DFT results

r²SCAN gives orthorhombic SrZn3 [#59] a lattice parameter a of 4.283 angstrom, a b of 6.913 angstrom, a lattice parameter c of 6.023 angstrom, a volumetric mass density of 5.284 g/cm³, an average nearest-neighbour interatomic distance of 2.748 angstrom and a minimum distance between any two atoms of 2.560 angstrom.